The (101) surface plane of Ag2BeO4Si (#82) (a different cut) was studied in r2SCAN meta-GGA (remark: may be polar), where its γ_surf equals 0.9 J/m².

Within r2SCAN meta-GGA, the (011) surface plane of CdMg15S8Te8 (#5) is found to have a γ_surf of 0.5 J/m².

Within r2SCAN meta-GGA, the (301) surface of SrCa15Ge16N32 (I-4) (remark: may be polar) is found to have a γ_surf of 1.7 J/m².

The (111) surface plane of Cu4InSn (#216) was studied in r2SCAN meta-GGA, where its γ_surf equals 0.8 J/m².

Within r2SCAN meta-GGA, the (110) surface plane of GaO6TaTi (#102) is found to have a γ_surf of 0.8 J/m².

The (211) surface plane of Sb3Sc4 (#220) was studied in r2SCAN meta-GGA, where its γ_surf equals 1.1 J/m².

The (110) surface plane of Br40CdHg7Tl24 (#119) was studied in r2SCAN meta-GGA, where its γ_surf equals 0.1 J/m².

The (001) surface plane of CdPt2Sr2 (#71) was studied in r2SCAN meta-GGA, where its γ_surf equals 0.7 J/m².

Within r2SCAN meta-GGA, the (001) surface plane of ordered In0.125Ga0.875N (#8) is found to have a γ_surf of 1.7 J/m².

Within r²SCAN+rVV10, the (10-1) surface of SbPO2F6 (P-1) is found to have a γ_surf of 0.1 J/m².

Within r²SCAN+rVV10, the (11-22) surface plane of CuTeTl (#187) is found to have a γ_surf of 0.5 J/m².

Within r2SCAN meta-GGA, the (201) surface of Ba3SiS5 (Pnma) is found to have a γ_surf of 0.5 J/m².

The (110) surface plane of BaCl2F2Sn (#99) was studied in r2SCAN meta-GGA, where its γ_surf equals 0.2 J/m².

The (100) surface plane of AgAuS2 (#12) was studied in r2SCAN meta-GGA, where its γ_surf equals 0.1 J/m².

Within r2SCAN meta-GGA, the (101) surface plane of As8Ge16P24PbZn15 (#1) (remark: may be polar) is found to have a γ_surf of 0.8 J/m².

The (310) surface plane of CoTa5 (#12) was studied in r2SCAN meta-GGA, where its γ_surf equals 2.6 J/m².

The (001) surface plane of FeRu (#221) was studied in r2SCAN meta-GGA, where its γ_surf equals 3.1 J/m².

The (1-12) surface of Zr6ZnO (P-1) was studied in r2SCAN meta-GGA, where its γ_surf equals 1.6 J/m².

Within r2SCAN meta-GGA, the (103) surface plane of Fe3Pt2 (#139) is found to have a γ_surf of 2.1 J/m².

Within r²SCAN+D4, the (0001) surface plane of rhombohedral Bi is found to have a γ_surf of 0.3 J/m². Experimentally, Bi (phase not stated) has a mean surface energy of 0.521 J/m² (512 K, in vacuum or argon).

The (210) surface plane of AlCo3 (#225) was studied in r2SCAN meta-GGA, where its γ_surf equals 2.5 J/m².

The (21-31) surface plane of Ga4Nb5 (#193) was studied in DFT-LDA, where its γ_surf equals 2.5 J/m².

The (101) surface plane of Pd7Se4 (#18) was studied in r2SCAN meta-GGA (remark: perhaps lowered by a distortion), where its γ_surf equals 0.9 J/m².

Within r²SCAN+rVV10, the (102) surface of CuTaS3 (Pnma) is found to have a γ_surf of 0.5 J/m².